First-principles data

optB88-vdW//rev-vdW-DF2 predicts that the reaction H2* + Cl* → HCl* + H* on Ir(111) precovered with 5.8 I per nm² (1.03 nm² cell) (remark: the same calculation in rev-vdW-DF2 missed its lab check on clean surfaces' barriers; an adsorbed state may be short-lived; only a state on top of the layer, and a chemisorbed one may have been missed) has an activation energy relative to the separately adsorbed reactants of 0.68 eV.

r2SCAN gives an H atom (neighbours Ga at 1.71 Å (which has 4 O), Ga at 1.77 Å (4 O); nearest O at 2.65 and 2.66 Å) at an O vacancy holding one H (charge +1; as H on metal; the missing O was bonded to 3 Ga; nearest metals Ga at 1.7 Å, Ga at 1.9 Å, Ga at 2.5 Å, Ga at 3.1 Å and Ga at 3.5 Å) in amorphous-phase Ga2O3 (remark: such values missed their lab check, which had only other elements; a learned potential made the glass) a ²H C_Q of 0.063 MHz and a quadrupolar asymmetry of 0.38.

scalar-relativistic ωB97M-V predicts that the N–Cr pair (neutral atoms, isolated) (lowest electronic state found, head-on collision, by centre-of-mass energy) (remark: not checked against measurements) has an apsis of the collision at 1 eV of 1.209 angstrom, an apsis of the collision at 3 eV of 1.160 angstrom, an apsis of the collision at 10 eV of 1.051 angstrom, an apsis of the collision at 30 eV of 0.900 angstrom, an apsis of the collision at 100 eV of 0.713 angstrom and an apsis of the collision at 300 eV of 0.540 angstrom.

ωB97M-V/SMD//B3LYP-D4 predicts that the aqueous cleavage of the Si-H bond of Si(NH2)3-H (a cluster model of hydrogen-rich nitride or polysilazane) by OH⁻ (3 further explicit waters, etchant at 1 mol/L, associative path) (remark: this method missed its lab check) has a Gibbs free energy of the reactant complex relative to the separated reactants at 25 °C of 30.8 kJ mol⁻¹, a first transition-state free energy with respect to infinitely separated reactants (silicon–oxygen bond formation and hydrogen transfer, 25 °C) of 63.8 kJ mol⁻¹, a free-energy difference at 25 °C (first intermediate, an adduct, minus separated reactants) of 29.3 kJ mol⁻¹, a Gibbs free energy of TS2 (Si–H bond cleavage) relative to the separated reactants at 25 °C of 52.2 kJ mol⁻¹, a ΔG of the second intermediate vs. separated reactants (bond broken, new group bound to the center, 25 °C) of 19.8 kJ mol⁻¹ and a free energy of the third activated complex (H transfer) relative to the sum of the individual reactant free energies at 25 °C of 21.9 kJ mol⁻¹.

PBE0-D3(BJ)/SMD//B3LYP-D4 gives the aqueous cleavage of the Si-N bond of Si(NH2)2(OH)-NHSiH3 (a cluster model of silicon nitride) by HF (3 further explicit waters, etchant at 1 mol/L, associative path) (remark: this method missed its lab check; in ωB97M-V/SMD it lies below a neighboring minimum, so is no barrier from that side) a Gibbs energy ΔG of transition state 2 (transfer of hydrogen) relative to the infinitely separated reactants at 25 °C of -7.9 kJ mol⁻¹, a Gibbs free energy of TS5 (H transfer) relative to the separated reactants at 25 °C of -24.0 kJ mol⁻¹ and a Gibbs energy of the seventh transition state relative to the separated reactants (Si-N breaks, 25 °C) of -10.6 kJ/mol.

PBE0-D3(BJ)/SMD//B3LYP-D4 with 12 explicit outer waters gives the aqueous equilibrium [Ga(H2O)6]³⁺ + C5HF6O2⁻ ⇌ [Ga(C5HF6O2)(H2O)4]²⁺ + 2 H2O (ligand, in any protonation state: hexafluoroacetylacetonate) (remark: the same calculation in ωB97M-V/SMD missed its lab check; the method's mean absolute error on like measurements is 2.2 log units) a log K for binding at 25 °C of 2.9.

r2SCAN predicts that an N dangling bond (backed by two Si) near the interface of SiO2 on Si3N4 (6.6 Å into the amorphous Si3N4 from interface 2) (remark: one site in one model; the glass itself may hold the carrier; the same calculation in HSE06 missed its lab check) has an ε(+1/0) − E_VBM, a-Si3N4 of 0.24 eV and an ε(0/-1) − E_VBM, a-Si3N4 of 0.95 eV.

CCSD(T)//ωB97X-D3(BJ) gives gaseous HfMe4 (name: tetramethylhafnium) (remark: not checked against measurements; the ion is at best metastable) an adiabatic electron affinity (AEA) of -0.19 eV and a vertical electron detachment energy of the anion of 0.57 eV.

optB88-vdW//rev-vdW-DF2 predicts that NH2N* → NH2* + N* on Mo(321) (remark: the same calculation in rev-vdW-DF2 missed its lab check) has an activation barrier relative to the adsorbed reactant of 0.46 eV.

HSE06-D3//r2SCAN+rVV10 gives AlCl3 adsorbed on bare Ge(100), with buckled dimers (p(2×2)) (coverage 0.78 per nm², intact) (remark: the same calculation in r2SCAN+rVV10 missed its lab check) a binding energy relative to ½ Al2Cl6 (negative = more stable than ½ Al2Cl6) of -1.24 eV.

LAK on r2SCAN geometries gives an In atom (bonded to 5 O at 2.04 to 2.31 Å) in reduced-density amorphous InGaZnO4 (ρ = 5.24 g cm⁻³) (defect-free, quenched sample 4) (remark: such values missed their lab check, which had only other elements; a learned potential made the glass) a QCC C_Q for In-115 of -368 MHz.

B2GP-PLYP-D3(BJ)//ωB97X-D3(BJ) gives the gas-phase dissociative ionization e⁻ + TiCl2(NEt2) → TiCl(NEt2) + Cl⁺ + 2 e⁻ (remark: not checked against measurements) a thermochemical threshold Eth(0 K) of 17.77 eV.

optB88-vdW//rev-vdW-DF2 predicts that the reaction Ni(CO)2* → Ni(CO)* + CO* on Si-terminated NiSi2(111) (remark: the same calculation in rev-vdW-DF2 missed its lab check) has an activation barrier relative to the adsorbed reactant of 0.79 eV.

DD-r2SCAN gives Re replacing Si in β-silicon nitride (net spin 0 μB at charge -1 and 1 μB at charge -2, in a metastable form at charge -1) (remark: one charge is never the lowest (negative U)) a generalised configuration coordinate offset ΔQ between the -1 and -2 charge states of 2.38 amu^½ Å and a maximum atomic displacement between charge states -1 and -2 of 0.16 angstrom.

r2SCAN predicts that interstitial Al in amorphous SiBCN containing 8% H (charge +1, Fermi level at mid-gap, mean over cells' lowest sites) (remark: not checked against measurements; the glass is a bond-switching model; the guest binds to a flaw of the glass in some cells; the glass settled further in some cells) has an insertion energy relative to bulk Al of -2.28 eV and an incorporation energy relative to an isolated Al atom of -5.87 eV.

ωB97M-V//ωB97X-D3(BJ) gives the gas-phase dissociative electron attachment e⁻ + ZnCl(O2CH) → ZnCl⁻ + O2CH (remark: not checked against measurements) a thermochemical threshold Eth(0 K) of 2.30 eV.

one-shot HSE06 on r2SCAN+rVV10 orbitals and geometries predicts that a free-standing (-101) film of 8 cation layers cut from monoclinic (P21/c) ZrO2 (with 3 × (O added as a peroxide) on each face per 35 Å² cell) (remark: not checked against measurements; the k-mesh can miss a band edge) has a χ (bulk CBM, two-surface average) of 3.77 eV.

transition-state theory on optB88-vdW//r2SCAN+rVV10 gives the reaction HfCp2Cl2 → C10H9Cl2Hf* + H* (by C-H scission; HfCp2Cl2 = dichlorobis(cyclopentadienyl)hafnium) at a full inhibitor layer of acetic acid (bound by AcOH → C2H3O2* + ½ H2; 7.6 per nm²), less one molecule per cell, on clean (0001) surface of ruthenium (1.57 nm² cell, gas at 10 Pa) (remark: not checked against measurements; assumes that the H is carried off; with estimated vibrations) a log10 of the site-normalized net reaction rate in s⁻¹ at 150 °C, with competing channels neglected of -25.3, a log10 of the site-normalized net reaction rate in s⁻¹ at 250 °C, with competing channels neglected of -20.8 and a log10 of the site-normalized net reaction rate in s⁻¹ at 350 °C, with competing channels neglected of -17.7.

r2SCAN+rVV10//rev-vdW-DF2 predicts that the reaction SiClOC(CH3)(CHC(CH3)(O))* → acac* + SiCl* on Ni/Si-terminated NiSi(111) (acac: acetylacetonate) (remark: the same calculation in rev-vdW-DF2 missed its lab check; the barrier may be too low, as DFT didn't follow the whole path) has an activation barrier relative to the adsorbed reactant of 0.69 eV.

r2SCAN+rVV10 gives the reaction BCl3 → BCl2* + Cl* on amorphous Al2O3 film surface with an areal OH density of 7.2/nm² (1.11 nm² cell) (remark: this method missed its lab check on barriers; one patch of a glass that a learned potential made; other bonds change too; the slab has a lower form) a ΔETS (vs. separated reactants) of -1.47 eV.

r2SCAN+rVV10//rev-vdW-DF2 predicts that W(CH3)4* → W(CH3)3* + CH3* on W(110) (remark: this method puts whole depositions too far uphill) has a reaction energy E_rxn, non-interacting separate adsorbates of -0.73 eV.

PBE0-D3(BJ)//ωB97X-D3(BJ) predicts that the gas-phase dissociative electron attachment e⁻ + GeFBr → GeF + Br⁻ (remark: not checked against measurements) has a thermochemical threshold Eth(0 K) of 0.37 eV.

harmonic transition-state theory on rev-vdW-DF2 predicts that the reaction N2H4* → 2 NH2* on Rh(111) precovered with 1.3 acac per nm² (1.57 nm² cell, acac: acetylacetonate) (remark: this method missed its lab check on clean surfaces' barriers) has a log₁₀ of the forward rate constant kf (s⁻¹) at 200 °C of 9.1, a log₁₀ of the forward rate constant kf (s⁻¹) at 300 °C of 9.9, a log₁₀ of the forward rate constant kf (s⁻¹) at 400 °C of 10.4 and a log10 kb (s⁻¹ per site, unit coverages) at 300 °C of -0.7.

rev-vdW-DF2 predicts that O adsorbed on Si-terminated CoSi2(111) (the most weakly bound atom of an adsorbed layer of 10.1 O atoms/nm² (5 per cell), with the others left on the surface, most stable site) (remark: the layer reconstructs the surface, and other reconstructions may be lower; metastable, as a structure with a displaced host atom lies lower) has a height of O relative to the top atomic plane of the clean surface of 0.82 angstrom, a shortest d(O–Si) of 1.70 angstrom, a distance between O and its nearest O neighbour in the adsorbed layer of 2.56 angstrom and a Bader charge on O of -1.48 e.

PBE0-D3(BJ)/SMD//B3LYP-D4 predicts that the aqueous cleavage of the Si-O bond of Si(OH)3-OAs(OH)2 (a cluster model of arsenic-doped oxide) by acid hydrolysis with H3O⁺ (3 further explicit waters, etchant at 1 mol/L, associative path) (remark: this method missed its lab check; the change with temperature is unreliable; probably too high, as the hydronium must stay beside the bond) has a common logarithm of the transition-state theory (TST) rate per bond per second in 1 molar etchant at 80 °C of 0.0 and a common logarithm of the transition-state theory (TST) rate per bond per second in 1 molar etchant at 160 °C of 0.5.

PBEsol gives cadmium-doped HfO2, antipolar orthorhombic phase (Pbca), 3.12% of cation sites doped, 1.56% of oxygen sites vacant as compensation (stress-free, one quasi-random Hf31CdO63 cell) (remark: not checked against measurements) a ΔE relative to the polar Pca2_1 phase of -14.8 meV per formula unit.

ωB97X-D3(BJ) predicts that the gas-phase ligand exchange RhCl(CO)2 + Al(CH3)3 → Rh(CH3)(CO)2 + Al(CH3)2Cl has a Rh-C distance (new bond, first product) of 2.04 angstrom, a Mayer bond order of the first product's new rhodium–carbon bond of 0.86, a q_Rh (Hirshfeld, product 1) of 0.23 e, a r(Al–Cl) for the bond formed in the second product of 2.11 angstrom, an Al–Cl Mayer bond order in the second product (new bond) of 1.14 and a Hirshfeld partial charge q(Al) in the second product of 0.58 e.

RPBE predicts that the CsCl-type RuAl Σ3 (112)[1-10] symmetric tilt boundary with Ag replacing Al (1.15 solute atoms per nm²) (remark: not checked against measurements; a lower, rearranged form isn't counted) has an E_seg (best site, relative to the matching site in bulk RuAl, negative if bound) of -0.59 eV.

HISS gives a defect pair of Mg replacing Si and H at an interstitial site in α-quartz silica [P3_221] (net spin 1 μB at charge 0 and 0 μB at charge -1) (remark: one vibration describes it poorly; such values missed their lab check) a HR factor, q = 0, starting at the q = -1 geometry of 38, an effective harmonic phonon energy of the q = 0 potential energy curve in the 0/-1 configuration coordinate diagram of 30 meV, a HR factor, q = -1, starting at the q = 0 geometry of 53, an effective harmonic phonon energy of the q = -1 potential energy curve in the 0/-1 configuration coordinate diagram of 31 meV and a spectral width of the emission at T = 0 K (e⁻ capture, initial q = 0) of 0.65 eV.

LAK on r2SCAN geometries gives an O atom (bonded to 3 In at 2.03 to 2.18 Å) in amorphous oxide with a metal composition of In:Ga:Zn = 10:1:1 (defect-free, quenched sample 2) (remark: such values missed their lab check; a learned potential made the glass) a C_Q (e²qQ/h) of ¹⁷O of 5.34 MHz.

r2SCAN ΔSCF predicts that an O atom (neighbours Ga at 1.87 Å (which has 4 O), Ga at 1.89 Å (5 O), In at 2.02 Å (5 O)) in amorphous In-Ga-O with In:Ga = 1:1 (defect-free, quenched sample 3) (remark: not checked against measurements; a learned potential made the glass) has an O 1s core-level shift (CLS) from the mean O binding energy in the pristine film of 0.07 eV.

LAK on r2SCAN geometries gives an O atom (bonded to 4 Zn; 3.14 Å from the defect) at interstitial H (charge -1; as H on metal; nearest metals Zn at 1.6 Å, Zn at 1.8 Å, In at 2.2 Å, Zn at 2.6 Å and Zn at 3.4 Å) in amorphous In-Zn-O with In:Zn = 1:3 (remark: such values missed their lab check; a learned potential made the glass; usually not the lowest form at this charge; includes a lasting rearrangement of the glass) a C_Q (e²qQ/h) of ¹⁷O of -2.18 MHz.